Calculated properties

crystal & case & method & remark & result \\
\hline
a-HfO2 (6.7 OH/nm²) & reaction O-H* + Y(MeCp)3 → O-Y(MeCp)2* + MeCpH (Y(MeCp)3 = tris(methylcyclopentadienyl)yttrium) at a full inhibitor layer of butanethiol (bound by BuSH + OH* → C4H9S* + H2O; 3.3 per nm²), 1.19 nm² cell & r²SCAN+rVV10 & not checked against measurements; a spectator ligand has slipped on or left its metal; a surface atom is drawn up, over an unknown barrier; one patch of a glass that a learned potential made & ΔE_rxn (separated reactants → adsorbed products) 0.83 eV \\
clean Ru(0001) surface & reaction Hf(NMe2)4 → C8H23HfN4* + H* (by C-H scission; Hf(NMe2)4 = tetrakis(dimethylamido)hafnium) at a full inhibitor layer of (dimethylamino)dimethyl(octyl)silane (bound by SiMe2(nOct)(NMe2) → SiC12H28N* + ½ H2; 1.9 per nm²), less one molecule per cell,, 1.57 nm² cell & rev-vdW-DF2//r²SCAN+rVV10 & not checked against measurements; the inhibitors move aside, over an unknown barrier; the reference layer relaxed to a lower form & ΔE_rxn (separated reactants → adsorbed products) -0.69 eV \\
a-InGaZnO4 (6.9 OH/nm²) & reaction O-H* + HfCp(NMe2)3 → O-Hf(C5H5)(NMe2)2* + HNMe2 (HfCp(NMe2)3 = (cyclopentadienyl)tris(dimethylamido)hafnium), 1.16 nm² cell & HSE06-D3(BJ)//r²SCAN+rVV10 & not checked against measurements; one patch of a glass that a learned potential made; the slab has a lower form & ΔE_rxn (separated reactants → adsorbed products) -2.33 eV; ΔE_rxn (separated reactants → separated products) -1.82 eV; desorption energy of the gaseous by-product 0.50 eV \\
(0001) face of beta-Si3N4 carrying 6.0 silicon-hydrogen bonds and 6.0 NH groups per square nanometre & reaction N-H* + HfCp(NMe2)3 → N-Hf(C5H5)(NMe2)2* + HNMe2 (HfCp(NMe2)3 = (cyclopentadienyl)tris(dimethylamido)hafnium), 1.50 nm² cell & r²SCAN+rVV10 & not checked against measurements; the gaseous product is hardly bound there & ΔE_rxn (separated reactants → adsorbed products) 0.48 eV \\